When a native tellurium interstitial in zinc-blende cadmium telluride (space group F-43m) (charge 0, atom: Te with 1 Te at 2.75 Å and 2 Cd at 2.77 to 2.87 Å, part of the defect) is calculated with r2SCAN, the Bader charge of Te (ground state) is -0.37 e and the change in the Bader charge of Te (from the perfect crystal) is 0.23 e.